| Formula | Symmetry | Theory | Remark | MoV₃O₈–MoTa₃O₈ mixing energy (Cm endmembers as reference) [meV atom⁻¹] |
|---|---|---|---|---|
| MoTa2VO8 | Cm | SevenNet-0 (machine-learned potential) | doubtful: the cell and its end members may not have kept one structure | -112.9 |